Simulation summary

In<sub>4</sub>C<sub>4</sub>PH<sub>12</sub>F<sub>13</sub> [#160] by DFT-r2SCAN → formation energy per atom -1.45 eV per atom
Zr4RuSi4 [C2/m], (11-2) surface by DFT-r2SCAN → electron work function 4.27 eV
Li3ScNi2 [Pm] by DFT-r2SCAN → mass per unit volume 3.24 g/cm³, decomposition energy (negative if stable) 108 meV/atom, energy of cohesion 3.15 eV per atom, DOS(E<sub>F</sub>) 0.59 per eV per atom
SnNbSe4 [P2/m] by r2SCAN+rVV10 → formation energy per atom -0.70 eV per atom
naphthalene (C<sub>10</sub>H<sub>8</sub>) by r2SCAN+rVV10 → mass per unit volume 1.30 g/cm³, decomposition energy (negative if stable) 138 meV/atom, energy of cohesion 5.33 eV per atom
Ba<sub>2</sub>MgTeS<sub>2</sub> [#62], (112) surface by DFT-r2SCAN → surface energy 0.52 J/m²
Zr<sub>2</sub>Mn<sub>3</sub>Ge [#194] by DFT-r2SCAN → mass per unit volume 6.92 g/cm³, decomposition energy (negative if stable) 63 meV/atom, energy of cohesion 4.54 eV per atom, DOS(E<sub>F</sub>) 0.55 per eV per atom
La<sub>2</sub>V<sub>5</sub>Sb<sub>3</sub> [#99] by r2SCAN+rVV10 → formation energy per atom -0.36 eV per atom
La<sub>3</sub>AgO<sub>5</sub> [#214] by DFT-r2SCAN → formation energy per atom -3.01 eV per atom
NbTeF<sub>2</sub> [#12] by r2SCAN+rVV10 → mass per unit volume 5.82 g/cm³, decomposition energy (negative if stable) 51 meV/atom, energy of cohesion 4.96 eV per atom
Bi<sub>2</sub>Mg<sub>9</sub>Te<sub>6</sub> [#199] by r2SCAN+rVV10 → formation energy per atom -0.68 eV per atom
FeV(BO3)2 [P312] by G0W0@HSE06 → spin-conserving E<sub>g</sub>^dir (G0W0/HSE06) 3.38 eV, splitting between majority- and minority-spin conduction band edges in HSE06-based G0W0 1.65 eV, HSE06+G0W0 band gap 3.32 eV, valence band edge spin splitting (HSE06+G0W0) 1.44 eV
Lu2MgTaO5N [P21] by r2SCANh → formation energy per atom -3.14 eV per atom
LiAlHO [#194] by r2SCAN+rVV10 → mass per unit volume 2.37 g/cm³, decomposition energy (negative if stable) 244 meV/atom, energy of cohesion 4.05 eV per atom
CsV<sub>2</sub>Se<sub>2</sub> [#139] by r2SCAN+rVV10 → energy lowering from the most stable collinear to a spiral spin structure 0.0 meV per magnetic atom, turn angle per unit length of the magnetic spiral 0 ° per nm, deviation from collinearity of the nearest mutually rotated spins in the spin spiral 0.00 degrees, relative reduction in the energy cost of a spin twist due to competing magnetic couplings 5 %
NiScGa2S5 [R3m] by r2SCAN+rVV10 → max. atomic moment 0.94 μ_B, μ<sub>0M</sub> 0.07 T, unsigned degree of spin polarisation at E<sub>F</sub> 41 %, ferromagnetic stabilization energy relative to the lowest competing magnetic order 7 meV per magnetic atom